Compound	Space group	Case	Functional	Remark	Result
cubic boron arsenide	-	neutral arsenic vacancy (V_As), 54-atom cell	DFT (PBE)	-	maximum atom-resolved spin moment 0.091 μB
ordered ScAs₀.₂₅P₀.₇₅	#221	-	DFT (PBEsol)	-	formation energy per atom -1.52 eV atom⁻¹
Ba3Ca3Hg4	Amm2	-	DFT (PBEsol)	-	crystallographic density D_x 6.304 g cm⁻³; mean nearest-neighbor separation 3.296 Å; lattice parameter a 4.386 Å; lattice constant b 12.49 Å; cell length c 12.83 Å; average distance d_avg from Ba to the 6 nearest atoms 3.492 Å
Cd₂AsBr	#156	-	MACE-MPA-0 (machine-learned potential)	-	elastic tensor component C11 51.43 GPa; elastic tensor component C12 38.08 GPa; elastic tensor component C13 30.77 GPa; elastic tensor component C33 79.14 GPa; elastic tensor component C44 2.31 GPa
Sb2SeS2	Pnma	-	PBE0	doubtful: it includes the strain energy of another functional's geometry	energy relative to the composition-weighted average of Sb₂Se₃ and Sb₂S₃ in their Pnma forms 15.09 meV/atom
InP (indium(III) phosphide)	-	slab model of the (110) surface, about 8 Å thick, with N for the outermost P	DFT-LDA	-	ionization energy 5.19 eV
PbSe (lead(II) selenide)	-	slab model of the (110) surface, about 13 Å thick, with Sn for the outermost Pb	HSE06@PBE	-	electron affinity 4.01 eV
graphite (carbon)	#194	2D sheet, 2 layers	DFT-LDA	-	cleavage energy 0.14 J/m²
AlNiLaSb	#31	(100) surface plane, 8.5 Å film	DFT (PBE)	-	γ_surf 0.79 J/m²
AlBN₂	#115	-	PBEsol0	-	calculated energy gap 5.04 eV
Mo	Im-3m	(110) surface, 11.2 Å film	optB86b-vdW	-	density of electronic states g(E) within roughly 0.2 eV on either side of the Fermi level 0.849 states/eV per atom
Cd₂PCl	#160	(112̄0) surface plane, 6.5 Å film	revPBE+D3	-	ionization energy 5.05 eV
AgAsO₂	#5	(001) surface plane, 18.9 Å film	HSE06@PBE	-	calculated energy gap 3.48 eV
HfC (hafnium monocarbide)	#194	(0001) surface plane, 7.0 Å film	DFT (PBEsol)	-	electron affinity 3.44 eV
Nb₂LiNaO₆	#146	-	HSEsol	-	calculated widest band gap in the vicinity of the Fermi level 4.692 eV; calculated HOMO-LUMO energy gap ΔE_HL 4.692 eV
Ga₅N₂P₂As	#160	(112̄0) surface plane, 7.2 Å film	DFT (PBE)	-	ionization energy 5.21 eV